Ag15InS16Se8Sn7Tc in P1 was studied in r2SCANh, where its formation enthalpy equals -0.33 eV per atom.

AlLiP2Se6 in P-31c was studied in DFT-r2SCAN, where its modulus of rigidity equals 14 GPa and its Young's modulus equals 33 GPa.

Within the study of a defect (r2SCAN+rVV10, against HSE06's band edges), In on Sn's site in Ag2PbAl2Sn3S8 in P21 is found to have a dopant E_form (mid-gap Fermi level) of 0.78 eV.

Within the study of a defect in DD-RSH-CAM (with r2SCAN's lattice and size correction), interstitial H in InAlO3 in C2/m is found to have an interstitial H donor level below the CBM (DD-RSH-CAM) of 0.20 eV, an acceptor charge transition level (CTL) of the defect above EV in DD-RSH-CAM of 5.85 eV, a DD-RSH-CAM energy separation between the deepest defect level and the nearer of the VBM and CBM of 0.20 eV and a formation energy of interstitial H⁺ with the Fermi level at the valence band maximum (DD-RSH-CAM, H2 gas reference) of -3.73 eV.

ErHfN2 in R-3m was studied in DFT-r2SCAN, where its surface energy of the most stable facet and termination equals 1.51 J m-2 and its electron work function for the energetically most favorable surface orientation and termination equals 1.70 eV.

Within DFT-HSE06, GaPtSe in P21/c is found to have a calculated minimum vertical gap between the valence and conduction bands of 0.91 eV.

Within DFT-r2SCAN, BeS20Zn20 in P1 is found to have an optical dielectric constant calculated with r2SCAN of 5.64.

Within DFT-HSE06, Lu4Sc4GaAl7O24 in I41/a is found to have a V/N of 10.8 Å^3/atom.

Within DFT-r2SCAN, NaSn2As2 in R-3m is found to have a D_calc of 5.25 g/cm^3, a decomposition energy (negative if stable) of -12 meV/atom, an E_coh per atom of 2.98 eV per atom and a density of states at the Fermi energy of 0.30 per eV per atom.

Within DFT-r2SCAN, GaLa4RuTe2 in R-3m is found to have a calculated band-gap energy of 0.00 eV.

AgInTe4Zn2 in I-42m was studied in HSE06+D3, where its V/N equals 29.9 Å^3/atom.

Within r2SCAN+rVV10, BiCa2Cs2Sb in P4/nmm is found to have a net magnetic moment μ of 0.00 μ_B/atom.

Within DFT-PBEsol, C7Ta8Zr3 in P-3m1 is found to have a bulk modulus B0 of 257 GPa.

double perovskite Ca3O6W was studied in r2SCAN+rVV10, where its D_calc equals 5.23 g/cm^3, its decomposition energy (negative if stable) equals -50 meV/atom and its E_coh per atom equals 6.32 eV per atom.

BrHoO4W in P-1 was studied in DFT-r2SCAN (remark: 4f moments left out), where its net magnetic moment μ equals 0.00 μ_B/atom.

KMoO6Ta in P2 was studied in DFT-HSE06, where its calculated band-gap energy equals 3.30 eV.